{"formula": "ZnSr2SbO6", "sg": "Fm-3m, cubic", "xc": "DFT-r2SCAN", "formation energy [eV per atom]": -2.16}
{"formula": "Ga3In8AuCs8", "sg": "R-3c, rhombohedral", "xc": "DFT-r2SCAN", "formation energy [eV per atom]": -0.29}